{"compound": "the reaction Mo((CH3)3CN)2Cl2(g) + 2 SiH(CH3)3(g) → Mo(s) + 2 SiCl(CH3)3(g) + 2 CH3C(CH2)CH3(g) + 2 H2(g) + N2(g)", "method": "CCSD(T) with measured sublimation enthalpies", "heat of reaction at 298 K (ΔH) [eV]": -0.62}
{"compound": "reaction Ir(CH2CHCH2)3(g) + 21 O3(g) → Ir(s) + 9 CO2(g) + 9/2 H2(g) + 21 O2(g) + 3 H2O(g)", "method": "CCSD(T) with measured sublimation enthalpies", "heat of reaction at 298 K (ΔH) [eV]": -77.97}
{"compound": "the reaction Ir(CH2CHCH2)3(g) + Al(C2H5)3(g) → IrAl(s) + 15/2 C2H4(g)", "method": "ωB97M(2) with measured sublimation enthalpies and rev-vdW-DF2's formation energy of the solid", "remark": "the same calculation in ωB97M-V missed its lab check", "heat of reaction at 298 K (ΔH) [eV]": 1.37}
{"compound": "reaction Ru(cymene)(chd)(g) + 32 H2O(g) → Ru(s) + 16 CO2(g) + 43 H2(g)", "system": "chd: 1,3-cyclohexadiene, cymene: p-cymene", "method": "CCSD(T) with measured sublimation enthalpies", "heat of reaction at 298 K (ΔH) [eV]": 14.66}
{"compound": "the reaction 3 Ir(CH2CHCH2)(CO)3(g) + 5 SiH3N(CH3)2(g) → Ir3Si5(s) + 3 CH3CHCH2(g) + 5 CH3NCH2(g) + 9 CO(g) + 17/2 H2(g)", "method": "ωB97M(2) with measured sublimation enthalpies and rev-vdW-DF2's formation energy of the solid", "remark": "the same calculation in ωB97M-V missed its lab check", "heat of reaction at 298 K (ΔH) [eV]": 5.52}
{"compound": "the reaction 3 Mo(N(CH3)2)4(g) + 1/2 Si2Cl6(g) → Mo3Si(s) + 12 CH3NCH2(g) + 9/2 H2(g) + 3 HCl(g)", "method": "ωB97M-V with measured sublimation enthalpies and rev-vdW-DF2's formation energy of the solid", "remark": "this method missed its lab check", "heat of reaction at 298 K (ΔH) [eV]": 6.58}
{"compound": "reaction 11 Al(C2H5)3(g) + RuF5(g) → RuAl6(s) + 5 Al(C2H5)2F(g) + 23/2 C2H4(g) + 23/2 C2H6(g)", "method": "ωB97M(2) with measured sublimation enthalpies and rev-vdW-DF2's formation energy of the solid", "remark": "the same calculation in ωB97M-V missed its lab check", "heat of reaction at 298 K (ΔH) [eV]": -13.01}
{"compound": "deposition of TiSi2(s) from TiBr4(g) and 4 SiH3N(CH3)2(g), releasing 4 CH3NCH2(g), 2 SiBr2(g) and 8 H2(g)", "method": "ωB97M-V with measured sublimation enthalpies and rev-vdW-DF2's formation energy of the solid", "remark": "this method missed its lab check", "heat of reaction at 298 K (ΔH) [eV]": 7.14}
{"compound": "reaction Ti(CH3)Cl3(g) + 5 Al(CH3)2Cl(g) + 7/2 H2(g) → TiAl(s) + 4 Al(CH3)Cl2(g) + 7 CH4(g)", "method": "ωB97M(2) with measured sublimation enthalpies and rev-vdW-DF2's formation energy of the solid", "remark": "the same calculation in ωB97M-V missed its lab check", "heat of reaction at 298 K (ΔH) [eV]": -4.84}
{"compound": "deposition of MoSi2(s) from Mo(PF3)6(g) and 4 SiH3Cl(g), releasing 6 PF3(g), 2 SiCl2(g) and 6 H2(g)", "method": "ωB97M(2) with measured sublimation enthalpies and rev-vdW-DF2's formation energy of the solid", "remark": "the same calculation in ωB97M-V missed its lab check", "heat of reaction at 298 K (ΔH) [eV]": 4.13}
{"compound": "reaction Rh(acac)(cod)(g) + 53/2 O3(g) → Rh(s) + 13 CO2(g) + 7 H2(g) + 53/2 O2(g) + 5/2 H2O(g)", "system": "acac: acetylacetonate, cod: 1,5-cyclooctadiene", "method": "CCSD(T) with measured sublimation enthalpies", "heat of reaction at 298 K (ΔH) [eV]": -95.96}
{"compound": "reaction 2 Ni(Me-amd)2(g) + SiH4(g) → Ni2Si(s) + 2 HMe-amd(g) + 2 CH3NCCH2(g) + 2 CH2NH(g) + 2 H2(g)", "system": "HMe-amd: N,N'-dimethylacetamidine, Me-amd: N,N'-dimethylacetamidinate", "method": "ωB97M-V with measured sublimation enthalpies and rev-vdW-DF2's formation energy of the solid", "remark": "this method missed its lab check", "heat of reaction at 298 K (ΔH) [eV]": 0.62}
{"compound": "the reaction Ti(N(CH3)2)3Cp(g) + 4 Al(CH3)3(g) + 9/2 H2(g) → Al3Ti(s) + AlCp(g) + 3 CH3NCH2(g) + 12 CH4(g)", "method": "ωB97M-V with measured sublimation enthalpies and rev-vdW-DF2's formation energy of the solid", "remark": "this method missed its lab check", "heat of reaction at 298 K (ΔH) [eV]": -2.82}
{"compound": "overall reaction WF6(g) + (7/6) Si3H8(g) = WSi2(s) + (3/2) SiF4(g) + (14/3) H2(g)", "method": "ωB97M(2) with measured sublimation enthalpies and rev-vdW-DF2's formation energy of the solid", "remark": "the same calculation in ωB97M-V missed its lab check", "heat of reaction at 298 K (ΔH) [eV]": -7.52}
{"compound": "reaction 2 Al(CH3CH(CH2)CH3)3(g) + NiCp(NO)(g) → NiAl(s) + AlCp(g) + 6 CH3C(CH2)CH3(g) + 3 H2(g) + NO(g)", "method": "ωB97M-V with measured sublimation enthalpies and rev-vdW-DF2's formation energy of the solid", "remark": "this method missed its lab check", "heat of reaction at 298 K (ΔH) [eV]": 2.86}
{"compound": "reaction Ir(acac)(CO)2(g) + 4 Al(CH3)3(g) → IrAl3(s) + AlH2(acac)(g) + 4 C2H2(g) + 2 CO(g) + 5 H2(g) + 4 CH4(g)", "system": "acac: acetylacetonate", "method": "CCSD(T) with measured sublimation enthalpies and rev-vdW-DF2's formation energy of the solid", "heat of reaction at 298 K (ΔH) [eV]": 5.73}
{"compound": "the reaction 2 RhH(PF3)4(g) + 9 Al(CH3)3(g) + 7/2 H2(g) → Rh2Al9(s) + 8 PF3(g) + 18 CH3(g) + 9 CH4(g)", "method": "ωB97M(2) with measured sublimation enthalpies and rev-vdW-DF2's formation energy of the solid", "remark": "the same calculation in ωB97M-V missed its lab check", "heat of reaction at 298 K (ΔH) [eV]": 25.28}
{"compound": "reaction Cu(P(CH3)3)(acac)(g) + 3 Al(C2H5)3(g) → CuAl2(s) + Al(C2H5)2(acac)(g) + P(CH3)3(g) + 7 C2H4(g) + 7/2 H2(g)", "system": "acac: acetylacetonate", "method": "ωB97M(2) with measured sublimation enthalpies and rev-vdW-DF2's formation energy of the solid", "remark": "the same calculation in ωB97M-V missed its lab check", "heat of reaction at 298 K (ΔH) [eV]": 3.30}
{"compound": "reaction Al(CH3CH(CH2)CH3)3(g) + CoH(PF3)4(g) → CoAl(s) + 3 CH3C(CH2)CH3(g) + 4 PF3(g) + 2 H2(g)", "method": "ωB97M(2) with measured sublimation enthalpies and rev-vdW-DF2's formation energy of the solid", "remark": "the same calculation in ωB97M-V missed its lab check", "heat of reaction at 298 K (ΔH) [eV]": 4.92}
{"compound": "reaction Co(Me-amd)2(g) + 2 SiH4(g) → CoSi2(s) + HMe-amd(g) + CH3NCNCH3(g) + 1/2 C2H4(g) + 4 H2(g)", "system": "HMe-amd: N,N'-dimethylacetamidine, Me-amd: N,N'-dimethylacetamidinate", "method": "ωB97M-V with measured sublimation enthalpies and rev-vdW-DF2's formation energy of the solid", "remark": "this method missed its lab check", "heat of reaction at 298 K (ΔH) [eV]": -1.21}
{"compound": "reaction Sc(MeCp)3(g) + 9/4 [AlH(CH3)2]2(g) → Al3Sc(s) + 3/2 Al(CH3)3(g) + 3 cyclo[C(CH2)CHCHCHCH](g) + 3/2 H2(g) + 9/2 CH4(g)", "method": "ωB97M(2) with measured sublimation enthalpies and rev-vdW-DF2's formation energy of the solid", "remark": "the same calculation in ωB97M-V missed its lab check", "heat of reaction at 298 K (ΔH) [eV]": 4.32}
{"compound": "reaction TaF5(g) + 5 AlCl3(g) + 5/2 H2(g) → Ta(s) + 5 AlCl2F(g) + 5 HCl(g)", "method": "CCSD(T) with measured sublimation enthalpies", "heat of reaction at 298 K (ΔH) [eV]": 3.81}
{"compound": "reaction TaBr5(g) + 3/2 Si3H8(g) → TaSi2(s) + 5/2 SiBr2(g) + 6 H2(g)", "method": "ωB97M(2) with measured sublimation enthalpies and rev-vdW-DF2's formation energy of the solid", "remark": "the same calculation in ωB97M-V missed its lab check", "heat of reaction at 298 K (ΔH) [eV]": 1.38}